DFT results

Task: estimate the PBEsol result for a single Rh adatom on Rh(111) with the in-plane lattice expanded by 1.5% in both directions (remark: functionals disagree on its spin).
Answer: distance to the nearest Rh atom (at its lowest site) 2.42 Å, height above the clean surface's outermost atom (at its lowest site) 1.73 Å, Bader charge (at its lowest site) 0.01 e, magnitude of its Hirshfeld spin moment (at its lowest site) 0.00 μB and energy in the hcp hollow less that in the fcc hollow -0.088 eV